According to r2SCAN+rVV10, the reaction Si-H + HF → Si-F + H2 of one molecule with one Si-H bond in amorphous Si<sub>46</sub>N<sub>32</sub>C<sub>26</sub>H<sub>28</sub> (SiCN:H, [H] = 21 at.%) (at one 1.49 Å bond picked as typical, with the attacked Si bonded to H at 1.49, N at 1.80, C at 1.88 and C at 1.96 Å, and the leaving H to 1 Si, with the molecule beside it, before it reacts) (remark: the glass is a bond-switching model) has a Si–H distance for the scissile bond (attacked to departing atom) of 1.47 Å, a Si···F separation of the attacked centre and the guest molecule's F of 3.60 Å, an internuclear distance r from the transferred H to the F of the attacking molecule of 1.08 Å and a H–H distance between the leaving and transferred atoms of 2.96 Å.